DFT results

When the reaction B(C2H5)3(g) → B(C2H5)2* + C2H5* (dissociative adsorption; B(C2H5)2 goes to the N atom and C2H5 to the Al atom) at two top atoms that face each other across a trough (bare Al and bare N) on clean AlN(10-10) (1.23 nm² cell) is calculated with HSE06-D3(BJ)//r2SCAN+rVV10 (remark: r2SCAN+rVV10 missed its lab check on barriers), the transition-state energy above the adsorbed reactants is 0.35 eV, the saddle-point energy relative to the reactant asymptote is -1.92 eV, the E_a (reverse) is 0.27 eV and the largest energy rise from any state to any later state along the reaction coordinate is 0.35 eV. When the reaction CH3OH* → CH3O* + H* on Ir(111) precovered with 2.9 PF3 per nm² (1.03 nm² cell) is calculated with r2SCAN+rVV10//rev-vdW-DF2 (remark: the same calculation in rev-vdW-DF2 missed its lab check on clean surfaces' barriers), the activation barrier relative to the adsorbed reactant is 0.80 eV, the reverse activation barrier from the separately adsorbed products is 0.63 eV and the transition-state energy relative to that on the clean surface, both referenced to the gas phase is 0.01 eV. We ran r2SCAN molecular dynamics on one impact of a neutral 50 eV Ar atom on hydroxylated monoclinic HfO2(-111), with 2.3 terminal OH, 2.3 bridging OH and 2.3 H2O per nm² (incident along the normal, on a line that passes 1.16 Å from H 0.2 Å above the top and 1.18 Å from O 0.3 Å below the top, slab at 0 K, depths below the host's highest atom, negative above it) (remark: the total energy wasn't well conserved; one trajectory, not a mean) and found that its E_kin,slab(t = 0.8 fs) is 0.00 eV, its E_kin,slab(t = 5 fs) is 0.00 eV, its E_kin,slab(t = 9.2 fs) is 0.03 eV, its E_kin,slab(t = 13.4 fs) is 0.80 eV, its E_kin,slab(t = 17.8 fs) is 4.75 eV and its E_kin,slab(t = 22.7 fs) is 9.98 eV. When the complex formed by hafnium incorporated on the zirconium sublattice and magnesium incorporated on the zirconium sublattice (Hf_Zr–Mg_Zr) in baddeleyite (ZrO₂) (charge -1, spin 1/2, about C1 symmetry, nucleus: Mg with 6 O at 2.02 to 2.24 Å, part of the defect, 2.18 Å from the atom with the most spin) is calculated with r2SCAN on HSE06 geometries (remark: this charge is never the stable one; the isotropic part lacks core polarization), the isotropic part of the ²⁵Mg hyperfine tensor is 1.98 MHz and the axial component b of the ²⁵Mg hyperfine tensor (A_∥ = A_iso + 2b) is -0.20 MHz. We ran DFT-HSE06 on manganese incorporated on the titanium sublattice (Mn_Ti) in tetragonal SrTiO₃ (charge 0, spin 3/2, about C1 symmetry, nucleus: Ti with 6 O at 1.87 to 2.04 Å, 3.87 Å from the atom with the most spin, mean of 3 alike) (remark: not checked against measurements; some of the distortion may be the host's own; its structure isn't quite that of the measured centre) and found that its ⁴⁷Ti quadrupolar coupling constant is 10.9 MHz and its quadrupolar asymmetry parameter η_Q is 0.41. When SiI₃OCH₃ adsorbed on the Si-terminated NbSi₂(10-12) surface pre-covered by 11.7 O nm⁻² (1.53 nm² cell) is calculated with rev-vdW-DF2 (remark: the surface itself rearranges; the layer has a lower arrangement that the search missed; may include a further rebuilding of the surface), the net Bader charge of the adsorbate is 0.14 e, the ΔΦ (after minus before adsorption) is -0.38 eV and the highest harmonic vibrational frequency of the adsorbate is 3040 cm⁻¹. We ran HSE06 band edges on the r2SCAN+rVV10 line-up on a capacitor at V = 0 (film: wurtzite Al₀.₈₆Sc₀.₁₄N (0001), both electrodes: TaN (111) with N termination) (8 cation planes thick, ordered alloy with zigzag chains of the rarer cation, rock-salt TaN strained to fit the film, abrupt single-domain model) (remark: this method missed its lab check; an electrode reconstructed) and found that its Φ_n (P pointing away from the interface) is 2.68 eV, its electron SBH at the interface on the head side of the polarization vector is 2.63 eV, its hole injection barrier at the electrode from which the polarization points away is 2.13 eV and its Φ_p (P pointing toward the interface) is 2.18 eV. We ran rev-vdW-DF2 on the reaction Sc(N(CH3)2)3* → Sc(N(CH3)2)2* + N(CH3)2* on Al/Sc-terminated Al3Sc(111) precovered with 3.4 N(CH3)2 per nm² (2.03 nm² cell) (remark: this method missed its lab check on clean surfaces' barriers; the layer rearranges into a higher form than its reference, and a lower one may exist) and found that its transition-state energy relative to the gas-phase reactant is -0.14 eV and its transition-state energy relative to that on the clean surface, both referenced to the gas phase is 1.87 eV. We ran r2SCAN+rVV10 on the ligand transfer F* + AlCl(CH3)2 → Cl* + AlF(CH3)2, which hands Cl to a top Sn atom (originally bonded to 5 O and 1 F) on fluorinated (110) face of rutile-phase SnO₂ carrying 9.3 fluorine atoms per square nanometer (1.29 nm² cell) (remark: this method missed its lab check on barriers; a barrierless path may exist; a higher saddle may lie on the way; a lower path may exist; its electronic state is in doubt; other bonds change too; sensitive to the slab's thickness; the path was followed in a higher electronic state; the products lie above the transition state; the saddle covers only part of the step) and found that its overall barrier height with desorption, max(E_j − E_i) for state j after state i is 1.79 eV. We ran RPBE//rev-vdW-DF2 on the formation of SiHCl₂* and Cl* from SiHCl₃* on the Co/Si-terminated CoSi(100) slab with PF₃ preadsorbed at a surface density of 4.3 nm⁻² (1.17 nm² cell) (remark: the saddle has no imaginary mode on a rigid slab; an earlier saddle may be higher; it binds differently on the clean surface) and found that its transition-state energy relative to that on the clean surface, both referenced to the gas phase is 2.84 eV. We ran ωB97M-V//ωB97X-D3(BJ) on CrO₂Cl₂ + SiF₂ → CrO₂(SiClF₂)Cl (insertion, gas phase) (remark: this method missed its lab check on activation energies) and found that its enthalpy of the singlet transition state relative to the separated reactants at 298 K is 16.4 kJ mol⁻¹. We ran DFT-r2SCAN on Be migration by the vacancy mechanism in TaC (Fm-3m) (on C's site, paired with a vacancy of C) (remark: not checked against measurements) and found that its impurity–vacancy binding energy (positive if attractive) is 0.10 eV. We ran LAK + defect scattering theory on the rearranged defect that replaces one Al with Cl in monoclinic AuAl (P2₁/m, #11) (cell with β = 92°) (remark: not checked against measurements; less reliable, as a host atom has left its site) and found that its direction-averaged residual resistivity per atomic percent in the dilute limit is 29.3 μΩ cm per at.%. When an As atom (bonded to 3 Ga at 2.43 to 2.44 Å and 1 Al at 2.44 Å; 2.8 Å from the defect's centre; 5.0 Å into the Al0.25Ga0.75As from the interface) at interstitial H (charge -1; 4.8 Å into the Al0.25Ga0.75As from the interface) in a stack of fully strained Al₀.₂₅Ga₀.₇₅As epilayer on GaAs(001) is calculated with HSE06 ΔSCF (remark: atoms' shifts narrowly missed their lab check; one small model of the interface; the alloy is an ordered stand-in; includes this model's interface dipole), the As 3d core-level shift (CLS) from the mean binding energy inside the GaAs in the absence of the defect is -0.49 eV. When the complex formed by nitrogen incorporated on the oxygen sublattice and titanium incorporated on the indium sublattice (N_O–Ti_In) in bixbyite In₂O₃ (Ia-3, #206) (charge +3, spin 1/2, on the In site with 6 O at a mean 2.19 Å, about C1 symmetry, nucleus: O with 1 N at 1.34 Å and 1 Ti at 1.98 Å, 1.34 Å from the atom with the most spin) is calculated with DFT-HSE06, the smallest-magnitude principal value of the ¹⁷O hyperfine tensor is 16.8 MHz, the principal component of A(¹⁷O) with the second-largest magnitude is 22.5 MHz, the ¹⁷O A-tensor eigenvalue of largest magnitude is -121 MHz and the A_iso^core(¹⁷O) is 39.7 MHz. We ran RPBE//r2SCAN+rVV10 on the reaction CH3* + H* → CH4(g) (recombinative desorption) at the two atoms of one dimer (C-CH3 and C-H) on diamond(001)-2×1, otherwise covered with H (1.01 nm² cell) (remark: not checked against measurements) and found that its reaction energy including product desorption is 2.15 eV, its E_rxn, adsorbed final state, no desorption is 2.21 eV and its desorption energy of the gas-phase product is -0.06 eV. We ran DFT-r2SCAN on an ordered alloy with Si on 1 of 8 As sites in GaAs (F-43m) (neutral Ga8As7Si cell of symmetry F-43m, in shear on (111) along [11-2], other stresses relaxed) and found that its length of the most stretched Ga–As bond at 38.5% shear strain is 2.591 Å and its length of the most stretched Ga–As bond at 42% shear strain is 2.613 Å. When one impact of a neutral 5 eV H atom on bare amorphous InGaZnO₄ (incident along the normal, on a line that passes 0.86 Å from O 2.0 Å below the top and 1.02 Å from Zn 2.0 Å below the top, slab at 0 K, at the moment of the greatest force on the projectile) is calculated with RPBE on r2SCAN geometries (remark: not checked against measurements; one trajectory, not a mean; a learned potential made the glass), the potential energy referenced to the undisturbed surface and a distant projectile is 4.62 eV. We ran harmonic transition-state theory on r2SCAN+rVV10//rev-vdW-DF2 on the reaction Co(Cp)* + H* → Co* + CpH* on Co/Si-terminated CoSi2(110) (remark: the same calculation in rev-vdW-DF2 missed its lab check on barriers; the saddle is only one stage's, and another may be higher; DFT didn't follow the whole path) and found that its log10(k_f/s⁻¹) at 200 °C, per site at unit coverages is 3.0, its log10(k_f/s⁻¹) at 300 °C, per site at unit coverages is 4.9, its log10(k_f/s⁻¹) at 400 °C, per site at unit coverages is 6.3 and its base-10 logarithm of the per-site reverse rate constant in s⁻¹ at 300 °C and unit coverages is 0.8. We ran RPBE on diffusion of the pair of substitutional Ag and a vacancy on Al sites along the Σ3 (111)[1-10] symmetric tilt grain boundary in CsCl-type IrAl (remark: not checked against measurements) and found that its migration barrier along [1-10] is 1.72 eV, its migration barrier along [11-2] is 1.72 eV, its lowest activation energy for migration along the boundary minus that in the bulk is -0.75 eV and its migration barrier in the easiest direction minus the bulk's, plus the segregation energy is 0.17 eV. When a carbon interstitial (Cᵢ) in cubic PtAl₂ (Fm-3m, #225) (most stable site, C takes a site of Pt and pushes that atom out, C next to 5 Al, host Pt displaced off the lattice sites) is calculated with DFT-r2SCAN, the Bader charge on C is -2.86 e and the Bader atomic volume of carbon is 21.9 Å^3. We ran DFT-HSE06 on a Si dangling bond (backed by two O and one Si) near the interface of SiO2 on Si0.75Ge0.25(110) strained to Si (1.4 Å into the amorphous SiO2 from interface 1, total charge 0, reaction: Si-H + HCl → Si-Cl + H2) (remark: one path at one site in one model; not checked against measurements) and found that its initial state (IS) energy with the noninteracting neutral passivated defect and HCl gas molecule as the reference is 0.54 eV, its TS energy vs. isolated neutral passivated site + HCl(g) is 1.87 eV and its reaction energy for infinitely separated reactants and products is -0.22 eV. When the complex formed by boron incorporated on the gallium sublattice and scandium incorporated on the gallium sublattice (B_Ga–Sc_Ga) in GaN (charge +1, spin 1/2, about Cs symmetry, nucleus: Ga with 4 N at 1.92 to 2.03 Å, 5.22 Å from the atom with the most spin, mean of 2 alike) is calculated with r2SCAN on HSE06 geometries (remark: the isotropic part lacks core polarization; in a test radical the isotropic part was over 25% off the all-electron value), the Fermi contact term for ⁶⁹Ga is -12.0 MHz and the axial hyperfine coupling constant b of ⁶⁹Ga (with A∥ = a + 2b) is 0.96 MHz. When the aqueous reaction HCl + Sc(OH)2(NHScF2(H2O))(H2O) → Sc(OH)2(NH2)(H2O) + ScF2Cl(H2O) (undissociated molecules at 1 mol/L in pure water, no explicit solvent) is calculated with ωB97M-V/C-PCM//B3LYP-D4 (remark: checked against only a few measurements), the change in Gibbs energy on reaction at 25 °C is -99.5 kJ mol⁻¹.